First-principles data

Calculations on a freestanding sheet of S₂Sb₂SnTe₂ (under an in-plane biaxial strain of +1%) with PBE yield a strain energy per atom of 1.419 meV per atom and an average in-plane stress σ_2D (+ tensile, − compressive) of 1.029 N/m.

With PBE, we obtain for Mg2ZnO3 [P-3m1] (-0.8% biaxial strain in the (0001) plane) a theoretical direct band gap of 3.311 eV.